HSE06 run on Y₂CTe [P6₃/mmc] finished: calculated band gap including spin-orbit coupling = 0.00 eV
r²SCAN run on Na₂PdPb [C2/m] finished: calculated band gap including spin-orbit coupling = 0.00 eV